According to HSE06@PBE, HfSiC₂(112̄0) (P3m1) (6.7 Å film) has an E_vac − E_CBM of 2.17 eV.

According to DFT-r2SCAN, a Sn-for-In substitution (Sn_In) in InPd₂Sr₂ (P1̄) (1 in 6) has a near-Fermi-level density of states (DOS, window half-width ≈ 0.4 eV) of 0.431 states/eV per atom.

According to DFT-PBEsol, AgLi₃C₂O₆ (P1) has an E_f of -1.63 eV atom⁻¹.

At the rSCAN level, a neutral Fe antisite on the Al site (Fe_Al) in AlFe₂B₂ MAB phase (25-atom cell) shows a near-Fermi-level density of states (DOS, window half-width ≈ 0.4 eV) of 0.257 states/eV per atom, a spin polarization near the Fermi level of -2.65 %, a total magnetic moment per cell of 19.6 μ_B and a largest local magnetic moment (spin contribution) of 2.960 μ_B.

At the r2SCAN+rVV10 level, a neutral Li antisite on the Zr site (Li_Zr) in BiRh₄ZrLi₂ (R3̄m) (32-atom cell, from the pure elements) (remark: doubtful: it includes the strain energy of another functional's geometry) shows a formation energy of 3.15 eV.

At the PBE+D3 level, a neutral missing S atom (v_S) in a sheet of SnS₂ (36-atom cell) (remark: doubtful) shows a valence band maximum below the vacuum level of 6.04 eV.

At the DFT-PBE level, ZrCo₂Si₂(100) (I4/mmm) (7.4 Å film) shows a γ_surf of 2.71 J/m2.

According to DFT-r2SCAN, Mo₂TiHfSi₄(100) (C2/m) (6.3 Å film) has a γ_surf of 2.27 J/m2.

According to PBE+D3(BJ), a sheet of VMo₂S₄Se₂ (Cm) (1 layer) has an energy of cleavage of 0.61 J/m2.

According to MACE-MPA-0 (machine-learned potential), a Hg-for-Zn substitution (Hg_Zn) in ZnBa₂Sb₂ (C2/c) (1 in 6) has an energy of substitution of 0.36 eV.

According to SevenNet-0 (machine-learned potential), beta-Cu2HgI4 (I-42m) has an E_f of -0.36 eV atom⁻¹.

At the DFT-PBEsol level, CuPt₂Co(110) (Pmmm) (8.6 Å film) shows a work function Φ of 5.29 eV.

According to rVV10, FeB-type HfSi(100) (6.8 Å film) (remark: doubtful: it includes the strain energy of another functional's geometry) has a γ_surf of 2.56 J/m2.

According to LAK, cubic TiSrO₃ has a hole effective mass mh* harmonically averaged over directions of 1.185 m_e.

At the DFT-PBEsol level, AlLuGa₂O₆ (R3) shows an ε(0) of 15.0.

According to DFT-r2SCAN, a neutral missing Cs atom (v_Cs) in Cs₂ClBr (P4/mmm) (32-atom cell) has a theoretical largest spacing between adjacent energy levels near the Fermi level of 5.509 eV and a theoretical HOMO-LUMO gap of 0.000 eV.

According to DFT-PBE, TiHf₃Si₂Ge₂ (Fmmm) has a near-Fermi-level density of states (DOS, window half-width ≈ 0.4 eV) of 0.540 states/eV per atom and a formation energy referenced to the Pmmm phases of Ti₂SiGe and Hf₂SiGe of 15.74 meV/atom.

According to DFT (LDA), the (100) surface of ScInO3 (C2/m) (5.8 Å film) (remark: doubtful: it includes the strain energy of another functional's geometry) has a γ_surf of 1.11 J/m2.

At the DFT-PBE level, the (11-20) surface of GaAlN2 (R3m) (7.8 Å film) shows an E_vac − E_CBM of 3.68 eV.

According to PET-OMAD-S (machine-learned potential), Al₂Nb₃Ti₃C₄ (P3m1) has an elastic constant C44 of 126.0 GPa and a νH of 0.220.

According to HSEsol, a (001) film of SiO₂ (about 9 Å thick) has an E_vac − E_CBM of 4.22 eV.

At the DFT-PBE level, ReVSi₄(100) (C2/m) (15.4 Å film) shows a nearest-neighbor distance averaged over all atoms of 2.537 Å, a film thickness (nucleus to nucleus) of 14.13 Å and a shortest nearest-neighbor distance of 2.515 Å.

According to PET-MAD-S 1.6+D3(BJ) (machine-learned potential), a sheet of WSeTe (P3̄m1) (1 layer) has an energy of cleavage of 0.42 J/m2.

According to DFT-PBE, Y2AsPO8 (I-4m2) has an average electron effective mass of 0.67 m_e.